DFT results

r²SCAN gives Au5 Bi3 In5 Sn2 in R3m, no. 160 a cell parameter a of 4.657 angstrom and a cell parameter along the c axis of 61.77 angstrom.

PBEsol gives V substituting for Cr in CrCuAl2 in P4/mmm (1 in 8) a cell parameter a of 3.908 angstrom, a cell parameter along the c axis of 3.373 angstrom, an average distance from the dopant site to its 12 nearest neighbors of 2.659 angstrom and a ΔV_atom/V_atom of 0.544 %.

r²SCAN predicts that Mn replacing Ta (Mn_Ta) (3-fold site) in hexagonal perovskite Ba5Ta4O15 (1 out of 4) has a cell parameter a of 5.754 angstrom, a cell parameter along the c axis of 11.73 angstrom, an average distance from the dopant site to its 3 nearest neighbors of 1.709 angstrom and a ΔV_atom/V_atom of -2.532 %.

r²SCAN gives Al4Ti3C6 in R-3m a cell parameter a of 3.214 angstrom and a cell parameter along the c axis of 47.06 angstrom.

r²SCAN gives Si replacing Ge (Si_Ge) in Ag2 Ge1 S1 Se2 in Cmc21, no. 36 (1 out of 6) a cell parameter a of 12.25 angstrom, a lattice constant b of 7.228 angstrom, a cell parameter along the c axis of 6.567 angstrom, an average distance from the dopant site to its 4 nearest neighbors of 2.231 angstrom and a ΔV_atom/V_atom of -0.762 %.

HSE06 gives N replacing O (N_O) (site 2 of 2) in kotoite-type Mn3B2O6 (1 out of 24) (remark: not the ground state) a cell parameter a of 4.626 angstrom, a lattice constant b of 5.664 angstrom, a cell parameter along the c axis of 8.759 angstrom, a d_avg (doped site to nearest atom) of 1.443 angstrom and a ΔV_atom/V_atom of -0.503 %.

r²SCAN gives Ni replacing Cu (Ni_Cu) in Cu1 Rh1 Ti6 in Fmmm, no. 69 (1 out of 4) a cell parameter a of 6.067 angstrom, a lattice constant b of 6.066 angstrom, a cell parameter along the c axis of 13.60 angstrom, an average distance from the dopant site to its 8 nearest neighbors of 2.641 angstrom and a ΔV_atom/V_atom of -0.364 %.

HSE06 gives S replacing O (S_O) (site 3 of 3) in Ba1 I2 O6 in C2/c, no. 15 (1 out of 24) a cell parameter a of 12.71 angstrom, a lattice constant b of 8.450 angstrom, a cell parameter along the c axis of 8.658 angstrom, a d_avg (doped site to nearest atom) of 2.270 angstrom and a ΔV_atom/V_atom of 5.248 %.